formula	symmetry	system	functional	remark	result
IrMnO<sub>4</sub>	No. 4	-	rVV10+SOC	-	DOS within ~0.4 eV of E<sub>F</sub> 0.416 states/eV per atom; largest atomic spin magnetic moment 2.791 Bohr magnetons; largest single-atom μ<sub>orb</sub> (magnitude) 0.036 Bohr magnetons
DyCd<sub>3</sub>	No. 139	-	v2-sregTM	-	DOS within ~0.4 eV of E<sub>F</sub> 0.932 states/eV per atom
CuCo<sub>3</sub>LuC	No. 191	under uniaxial strain of +0.8% in the [0001] direction	TASK	-	DOS within ~0.4 eV of E<sub>F</sub> 0.901 states/eV per atom
FeWTa<sub>2</sub>	No. 123	in the ferromagnetic phase	r2SCAN	-	DOS within ~0.4 eV of E<sub>F</sub> 0.657 states/eV per atom; spin polarization near E<sub>F</sub> 22.04 %; largest atomic spin magnetic moment 1.679 Bohr magnetons
Hf2Te	C2/m	+3% biaxial strain in the (001) plane, other dimensions held	r2SCAN	-	DOS within ~0.4 eV of E<sub>F</sub> 0.672 states/eV per atom; strain energy 25.49 meV per atom; avg. in-plane stress (+ = tension) 5.274 GPa
Al<sub>6</sub>PtCu<sub>3</sub>Ru<sub>2</sub>	No. 123	-	LDA	-	DOS within ~0.4 eV of E<sub>F</sub> 0.286 states/eV per atom
In<sub>2</sub>SbAs	No. 187	-	r2SCAN	-	DOS within ~0.4 eV of E<sub>F</sub> 0.417 states/eV per atom
Ga<sub>3</sub>B<sub>3</sub>N<sub>4</sub>P<sub>2</sub>	No. 156	-	LDA	-	DOS within ~0.4 eV of E<sub>F</sub> 0.098 states/eV per atom
CoCu<sub>2</sub>S<sub>3</sub>	No. 59	-	SCAN+rVV10	-	DOS within ~0.4 eV of E<sub>F</sub> 0.560 states/eV per atom
Fe2Se3	R-3	spins alternating (10-10) planes	PBEsol	-	DOS within ~0.4 eV of E<sub>F</sub> 1.045 states/eV per atom; largest atomic spin magnetic moment 1.555 Bohr magnetons; relative energy vs. the run started from ferromagnetic order -2.33 meV per Fe atom
BiSb<sub>3</sub>S<sub>3</sub>	No. 166	+1% biaxial strain parallel to (0001)	HSE06+D3(BJ)	-	DOS within ~0.4 eV of E<sub>F</sub> 0.073 states/eV per atom
AuIn<sub>3</sub>Sr<sub>4</sub>N<sub>4</sub>	No. 107	-	HSE06	-	DOS within ~0.4 eV of E<sub>F</sub> 0.192 states/eV per atom
Pt<sub>4</sub>Y<sub>3</sub>As<sub>4</sub>	No. 71	fixed Y<sub>3</sub>Ni<sub>4</sub>As<sub>4</sub> cell	r2SCAN	-	DOS within ~0.4 eV of E<sub>F</sub> 0.349 states/eV per atom
Ag<sub>2</sub>Au<sub>6</sub>CaSr<sub>3</sub>	No. 22	under 0.5 GPa	GAM	-	DOS within ~0.4 eV of E<sub>F</sub> 0.336 states/eV per atom
LaSbS	No. 59	fixed LaAsS cell	LDA	doubtful	DOS within ~0.4 eV of E<sub>F</sub> 0.106 states/eV per atom
Zn<sub>2</sub>RuZr<sub>3</sub>	No. 123	-	r²SCAN+SOC	doubtful: the average over energy may be far from the value at the Fermi level itself, and can even change the other way	DOS within ~0.4 eV of E<sub>F</sub> 0.477 states/eV per atom